Simulation summary

pentatitanium trisilicide (Ti<sub>5</sub>Si<sub>3</sub>) [P6<sub>3</sub>/mcm], Mn<sub>5</sub>Si<sub>3</sub> structure, under uniaxial tensile stress along [0001] / r²SCAN (remark: run without spin, though a magnetic state lies lower at the highest stress; past the first instability in r2SCAN) / shortest Ti–Ti bond length at peak stress among bonds present in the unstrained crystal 3.13 Å / maximum Ti-Ti distance at maximum stress among pairs that are neighbors at zero strain 3.17 Å / smallest titanium–silicon separation at maximum stress between atoms that were neighbours at zero strain 2.5 Å / length of the longest original Ti–Si bond at the stress maximum 3.30 Å / shortest Si–Si bond length at peak stress among bonds present in the unstrained crystal 3.48 Å / maximum Si-Si distance at maximum stress among pairs that are neighbors at zero strain 3.48 Å